* In3Bi [Pm-3m], (100) surface: r²SCAN+rVV10 surface energy per unit area 0.5 J m-2
* cubic LiScRuTe [F-43m, #216]: DFT (r2SCAN) E_f -0.6 eV per atom